- the gas-phase dissociative ionization e⁻ + FeBr2(CO) → FeBr(CO) + Br⁺ + 2 e⁻: PBE0-D3(BJ)//ωB97X-D3(BJ) (remark: not checked against measurements) 0 K thermochemical threshold energy 14.67 eV
- gas-phase dissociative electron attachment e⁻ + HfCl2(OtBu) → HfCl2 + OtBu⁻: ωB97M-V//ωB97X-D3(BJ) (remark: not checked against measurements) 0 K thermochemical threshold energy 3.47 eV
- gas-phase dissociative ionization e⁻ + B(iPr)Cl2 → B(iPr)Cl⁺ + Cl + 2 e⁻: ωB97M-V//ωB97X-D3(BJ) (remark: not checked against measurements) 0 K thermochemical threshold energy 11.64 eV
- the gas-phase ion-pair formation e⁻ + BCl(OH)2 → BCl(OH)⁺ + OH⁻ + e⁻: CCSD(T)//ωB97X-D3(BJ) (remark: not checked against measurements) 0 K thermochemical threshold energy 11.59 eV
- gas-phase ion-pair formation e⁻ + AlH(NEtMe) → AlH⁻ + NEtMe⁺ (rearranged) + e⁻: CCSD(T)//ωB97X-D3(BJ) (remark: not checked against measurements) 0 K thermochemical threshold energy 7.48 eV
- the gas-phase ion-pair formation e⁻ + GaMe2(GeH3) → GaMe(GeH3)⁺ + CH3⁻ + e⁻: ωB97M-V//ωB97X-D3(BJ) (remark: not checked against measurements) 0 K thermochemical threshold energy 9.09 eV
- the gas-phase dissociative ionization e⁻ + MoF2Cl2 → MoF2Cl + Cl⁺ + 2 e⁻: ωB97M-V//ωB97X-D3(BJ) (remark: not checked against measurements) 0 K thermochemical threshold energy 16.26 eV
- reaction SiH2(OH)(g) + e⁻ → SiH2⁻(g) + OH(g): CCSD(T)//ωB97X-D3(BJ) (remark: not checked against measurements) 0 K thermochemical threshold energy 3.16 eV